First-principles data

At the HSE06 (relaxed in HSE06) + transition-state theory with r2SCAN prefactors level, V_O defect in amorphous InGaZnO₄ generated with a cooling rate of 3 K/ps (168-atom sample no. 3) (remark: a learned potential made the glass; not checked against measurements) shows a log10 of the defect diffusion coefficient in cm²/s for charge state +2 at 100 °C of -18.8, a log10 of the defect diffusion coefficient in cm²/s for charge state +2 at 200 °C of -15.0, a log10 of the defect diffusion coefficient in cm²/s for charge state +2 at 300 °C of -12.6 and a log10 of the defect diffusion coefficient in cm²/s for charge state +2 at 400 °C of -11.0.